monoclinic ZrS (C2/m, #12)
functional: r2SCAN
shear elastic modulus: 59 GPa
E: 150 GPa

orthorhombic LaAg7Al5 (Imm2, #44)
functional: r2SCAN
shear elastic modulus: 39 GPa
E: 104 GPa

orthorhombic V2Mo2O11 (Pmmn, #59)
functional: r2SCAN+rVV10
shear elastic modulus: 45 GPa
E: 110 GPa

monoclinic Zn19Hf11Zr8TaN40 (Cm, #8)
functional: r2SCAN
shear elastic modulus: 87 GPa
E: 226 GPa

zircon-type LuVO4 (I41/amd)
functional: r2SCAN
shear elastic modulus: 58 GPa
E: 155 GPa

LaNdGa2O6 (P21/m)
functional: r2SCAN
shear elastic modulus: 90 GPa
E: 232 GPa

K4Li3Tl2Ga3F18 (Immm)
functional: r2SCAN
shear elastic modulus: 25 GPa
E: 64 GPa

MgHg2CdSe4 (I-42m)
functional: r2SCAN+rVV10
shear elastic modulus: 14 GPa
E: 38 GPa

monoclinic Ba2Cu2HfS5 (C2/m, #12)
functional: r2SCAN
shear elastic modulus: 34 GPa
E: 85 GPa

orthorhombic MnFeOs3 (Cmcm, #63)
functional: r2SCAN
shear elastic modulus: 150 GPa
E: 379 GPa

monoclinic Ba7GdZr2Ti6O23N (Cm, #8)
functional: r2SCAN
shear elastic modulus: 74 GPa
E: 184 GPa

monoclinic Mn4Al5Si3 (Cm, #8)
functional: r2SCAN
shear elastic modulus: 138 GPa
E: 326 GPa

tetragonal Lu2CuAl (P4/mmm, #123)
functional: r2SCAN
shear elastic modulus: 47 GPa
E: 117 GPa

rhombohedral CaGe(BO3)2 (R-3c, #167)
functional: r2SCAN
shear elastic modulus: 64 GPa
E: 168 GPa

tetragonal SrMgRuSi2 (P4/nmm, #129)
functional: PBEsol
shear elastic modulus: 59 GPa
E: 145 GPa

NiCoO2 (C2/m)
functional: r2SCAN
shear elastic modulus: 90 GPa
E: 234 GPa

orthorhombic ZnBe2S3 (Imm2, #44)
functional: r2SCAN+rVV10
shear elastic modulus: 56 GPa
E: 139 GPa

Heusler ScPt2Al
functional: PBEsol
shear elastic modulus: 17 GPa
E: 49 GPa

Cs4La7Th5Ge10Se14 (P1)
functional: r2SCAN
shear elastic modulus: 17 GPa
E: 45 GPa

trigonal CsY3Zr5N9 (P3m1, #156)
functional: r2SCAN+rVV10
shear elastic modulus: 110 GPa
E: 273 GPa

Al2SeO6 (P42/mnm)
functional: r2SCAN
shear elastic modulus: 157 GPa
E: 384 GPa

L11 PtCu
functional: r2SCAN
shear elastic modulus: 82 GPa
E: 219 GPa

orthorhombic Ca4Bi6O13 (Amm2, #38)
functional: r2SCAN
shear elastic modulus: 29 GPa
E: 76 GPa

wolframite-type MnMoO4
functional: r2SCAN+U
shear elastic modulus: 40 GPa
E: 109 GPa

hexagonal Zr2BiN (P63/mmc, #194)
functional: r2SCAN
shear elastic modulus: 58 GPa
E: 153 GPa

Zn2AlSiPSe4 (C2221)
functional: r2SCAN
shear elastic modulus: 32 GPa
E: 81 GPa

β-GeSe2
functional: r2SCAN+D4
shear elastic modulus: 9 GPa
E: 22 GPa
measured: GeSe2 (amorphous): shear modulus 10 GPa, Young's modulus 27.5 GPa

Tm8Ru3Pt21 (Fm-3m)
functional: r2SCAN
shear elastic modulus: 87 GPa
E: 228 GPa

orthorhombic IrCuGe2 (Pnnm, #58)
functional: r2SCAN
shear elastic modulus: 68 GPa
E: 178 GPa

PbAu8In7Se16 (P-4)
functional: r2SCAN
shear elastic modulus: 7 GPa
E: 20 GPa

monoclinic Cu2ZnMo2O8 (P21/c, #14)
functional: r2SCAN
shear elastic modulus: 23 GPa
E: 58 GPa

trigonal GeSi7C8 (P3m1, #156)
functional: r2SCAN+rVV10
shear elastic modulus: 196 GPa
E: 455 GPa